InGaZnO4 in a low-density amorphous state at 5.53 g/cm³, Ga atom (bonded to 4 O; 3.41 Å from the defect) at an O vacancy holding one H (charge -1; as H on metal; the missing O was bonded to 2 In, 1 Ga and 1 Zn; nearest metals Zn at 1.9 Å, Ga at 2.0 Å, In at 2.6 Å, In at 2.8 Å and Ga at 3.2 Å) by LAK on r²SCAN geometries (remark: such values missed their lab check; a learned potential made the glass; metals trap two of the electrons, and in HSE06 such forms are almost never as stable as charge +1) → C_Q (e²qQ/h) of ⁷¹Ga -7.3 MHz
amorphous Ga2O3 (a-Ga2O3), Ga atom (neighbours O at 1.86, 1.89, 1.89, 1.97 and 2.04 Å; nearest metal Ga at 2.93 Å; 2.09 Å from the defect) at an O vacancy (charge +2; the missing O was bonded to 3 Ga; nearest metals Ga at 2.1 Å, Ga at 2.1 Å, Ga at 2.3 Å, Ga at 2.7 Å and Ga at 3.1 Å) by r2SCAN meta-GGA (remark: such values missed their lab check; a learned potential made the glass) → C_Q (e²qQ/h) of ⁷¹Ga -14.1 MHz, η (EFG) 0.75
amorphous mixed oxide of indium, gallium and zinc in the atomic proportions 1:3:6, Ga atom (bonded to 4 O; 2.62 Å from the defect) at interstitial H (charge +1; as a hydroxyl; nearest metals Ga at 2.4 Å, Zn at 2.4 Å, Ga at 2.6 Å, In at 2.9 Å and Ga at 3.1 Å) by r2SCAN meta-GGA (remark: such values missed their lab check; a learned potential made the glass) → C_Q (e²qQ/h) of ⁷¹Ga -16.1 MHz, η (EFG) 0.15